ScPOTeSe<sub>2</sub> (No. 1), using the AlPOTeSe<sub>2</sub> cell parameters by DFT (PBEsol) (remark: doubtful) => static permittivity 13.8
Ti<sub>3</sub>Pt (No. 194) by r2SCAN meta-GGA => energy of formation -0.53 eV per atom
Mg<sub>3</sub>ZnTe<sub>4</sub> (No. 215) by HSE06 hybrid DFT (remark: without LO-TO splitting) => top optical phonon 275 cm⁻¹
TaVMoCu (F-43m) by DFT (PBEsol) => elastic constant C12 197.5 GPa, elastic constant C44 64.00 GPa, largest spin moment on one atom 0.195 μB, Drude plasma energy (mean over directions) 4.200 eV, resistivity times mean free path, ρλ (mean over directions) 8.256 10⁻¹⁶ Ω m², Poisson's ratio (Hill average) 0.412
V<sub>2</sub>RhPt (No. 123) by HISS => density of states within about 0.4 eV of the Fermi level 0.579 states/eV per atom
Ag3In2GaO6 (C2/m) by r2SCAN+D4 => energy of formation -1.32 eV per atom
Ca2ScRuO6 (Fm-3m) by MACE-MPA-0 (machine-learned potential) (remark: not the ground state) => volume 12.7 Å³ per atom
cubic BAs (F-43m) by HSE06 hybrid DFT => calculated smallest direct gap 4.117 eV [measured: smallest direct gap = 4.12 eV (298 K, ellipsometry)]
CaMg<sub>3</sub>H<sub>4</sub>N<sub>4</sub> (No. 3) by DFT (PBEsol) => elastic Debye temperature 530.4 K
Y<sub>2</sub>AlInO<sub>6</sub> (No. 8) by HSE06 hybrid DFT => lattice constant a 6.083 Å, lattice constant b 10.55 Å, lattice constant c 11.88 Å, density 5.431 g/cm³, mean distance to the nearest neighbour 1.999 Å, β of the conventional cell 90.93 °
Cd4SSe3 (R-3m) by DFT (PBEsol) => energy of formation -0.49 eV per atom
ZrSnS<sub>2</sub>Se<sub>2</sub> (No. 6) by r2SCAN+rVV10 => volume 24.8 Å³ per atom
CaPbHf2O6 (Imm2) by DFT (PBEsol) => hole mass (harmonic mean over directions) 1.728 m_e
ZrTiIr<sub>6</sub> (No. 123) by r2SCAN meta-GGA => resistivity from phonons at 300 K (in the basal plane) 14.35 μΩ cm, resistivity from phonons at 300 K (along c) 12.54 μΩ cm, electron-phonon coupling constant λ 0.408, electrons' mean free path at 300 K 8.117 nm
Sr<sub>2</sub>Cd<sub>2</sub>SiGe (No. 99), using the Sr<sub>2</sub>Mg<sub>2</sub>SiGe cell parameters by r2SCAN meta-GGA => density of states within about 0.2 eV of the Fermi level 0.183 states/eV per atom
CoPtSi4 (P4/mmm), at 3 GPa by PBEsol+DMFT => largest lasting moment of a d shell in the paramagnet 0.000 μB, largest instantaneous moment of a d shell 1.276 μB, mass enhancement of the quasiparticles 1.041
Nb<sub>2</sub>MoPd (No. 123) by HISS => density of states within about 0.2 eV of the Fermi level 0.678 states/eV per atom, mean Fermi velocity 4.954 10⁵ m/s, shear modulus (Hill average) 63.37 GPa, Young's modulus (Hill average) 173.4 GPa, elastic constant C11 351.3 GPa, elastic constant C12 176.3 GPa
TiSn2S6 (C2/m) by rVV10 => shear modulus (Hill average) 19.78 GPa, Young's modulus (Hill average) 50.24 GPa, Poisson's ratio (Hill average) 0.270
Ga<sub>2</sub>Al<sub>2</sub>P<sub>3</sub>Bi (No. 156) by r2SCAN meta-GGA => volume 22.9 Å³ per atom
KTlBa2Br6 (R3) by HSE06+BSE => binding energy of the lowest direct exciton 1.039 eV, energy of the lowest bright exciton 4.160 eV, refractive index at 589 nm with excitons 1.992
Ba<sub>2</sub>NI (No. 166) by GLLB-SC => mean electron mass 0.55 electron masses
L10 MnNi (P4/mmm) by MS2 => net moment 2.39 μB per atom
SrCaPtCu (No. 216), using the SrCaPtAu cell parameters by DFT (PBEsol) (remark: without LO-TO splitting) => top optical phonon 176 cm⁻¹
Sr2CdPbTe4 (P2/m) by DFT (PBEsol) (remark: doubtful) => mean electronic relative permittivity 10.07, long-wavelength refractive index (mean over directions) 3.173
ZnCN<sub>2</sub> (No. 166) by r2SCAN meta-GGA (remark: doubtful: two programs disagree under PBEsol) => mean lattice thermal conductivity at 300 K 4.860 W/(m K), lattice thermal conductivity across the c axis at 300 K 3.986 W/(m K), lattice thermal conductivity along the c axis at 300 K 6.609 W/(m K), mean lattice thermal conductivity at 300 K with a single isotope of each element 4.893 W/(m K)
Cd<sub>4</sub>HgS<sub>2</sub>Se<sub>3</sub> (No. 160) by AM05 => calculated band gap 0.24 eV
K<sub>2</sub>RbLaI<sub>6</sub> (No. 146) by r2SCAN meta-GGA (remark: doubtful) => hole mass (harmonic mean over directions) 6.582 m_e
V<sub>5</sub>Cu (No. 65) by DFT (PBEsol) (remark: without LO-TO splitting) => top optical phonon 295 cm⁻¹
AlGeO<sub>3</sub> (No. 162) by WC => calculated smallest direct gap 3.339 eV
Ag2Pt5Cu (I4/mmm) by DFT (PBEsol) (remark: without LO-TO splitting) => top optical phonon 222 cm⁻¹
LiAgCl<sub>2</sub> (No. 122) by DFT (PBEsol) => elastic constant C13 27.15 GPa, elastic constant C33 31.74 GPa, elastic constant C44 5.85 GPa, Poisson's ratio (Hill average) 0.426, longitudinal speed of sound in a polycrystal 3.221 km/s, transverse speed of sound in a polycrystal 1.158 km/s
Cs2PbSeSO8 (R3m) by DFT-LDA => hole mass (harmonic mean over directions) 2.755 m_e